ScAl (space group Pm-3m, cubic), La diffusing by the vacancy mechanism, from substitutional La on the Al sublattice plus an Al vacancy, the most stable pair having La on an Sc site by r2SCAN → Bader charge of La (at the transition state) 0.55 e, magnetic moment of La (at the transition state) 0 μB, relaxation volume (at the transition state) 34.4 Å³, shortest La-Al distance (at the transition state) 2.86 Å, shortest La-Sc distance (at the transition state) 2.87 Å
interstitial La in amorphous Ta50N32O18, largest-void insertion with ionic relaxation, mean of the per-site values by r2SCAN (remark: a learned potential made the glass) → Bader charge of La (at the easiest hop's saddle) 1.90 e, Bader volume of La (at the easiest hop's saddle) 19.0 Å³, magnetic moment of La (at the easiest hop's saddle) 0 μB, distance from La to its nearest atom (at the easiest hop's saddle) 2.21 Å
substitutional lanthanum on an ruthenium site in a-Ru50Ti50, average over sites by r2SCAN (remark: a learned potential made the glass) → Bader charge of La 0.62 e, Bader volume of La 20.2 Å³, magnetic moment of La 0 μB, distance from La to its nearest atom 2.64 Å